Simulation summary

Compound, System, Theory, Remark, Result
amorphous 1:2:1 indium-gallium-zinc oxide, "Zn atom (bonded to 4 O at 1.94 to 2.06 Å), sample 2, generated by quenching, no defect introduced", DFT-r2SCAN, such values missed their lab check; a learned potential made the glass, ⁶⁷Zn quadrupolar coupling constant C_Q -18.3 MHz; asymmetry parameter η of the electric field gradient tensor 0.78
non-crystalline InGaZnO₄, "Zn atom (neighbours O at 1.93, 2.06, 2.11 and 2.44 Å; H at 1.71 Å; nearest metal Zn at 2.72 Å; 1.71 Å from the defect) at an O vacancy holding two H (charge 0; as two H on metals; the missing O was bonded to 2 In, 1 Ga and 1 Zn; nearest metals Ga at 2.1 Å, In at 2.2 Å, Zn at 2.3 Å, In at 2.5 Å and Zn at 3.2 Å)", DFT-r2SCAN, such values missed their lab check; a learned potential made the glass, ⁶⁷Zn quadrupolar coupling constant C_Q -13.9 MHz; asymmetry parameter η of the electric field gradient tensor 0.54
amorphous 1:3:6 indium-gallium-zinc oxide, "Zn atom (bonded to 4 O at 1.93 to 2.04 Å), sample 1, generated by quenching, no defect introduced", HSE06 on r2SCAN geometries, such values missed their lab check; a learned potential made the glass, ⁶⁷Zn quadrupolar coupling constant C_Q -15.5 MHz
amorphous oxide of In and Zn in the atomic ratio 1:3, "Zn atom (bonded to 4 O; 3.79 Å from the defect) at interstitial H (charge -1; as a hydroxyl; nearest metals Zn at 2.2 Å, Zn at 2.4 Å, Zn at 2.4 Å, In at 2.6 Å and Zn at 2.7 Å)", LAK on r2SCAN geometries, "such values missed their lab check; a learned potential made the glass; it may ionize in a larger cell; metals trap two of the electrons, and in HSE06 such forms are almost never as stable as charge +1; includes a lasting rearrangement of the glass", ⁶⁷Zn quadrupolar coupling constant C_Q 48.2 MHz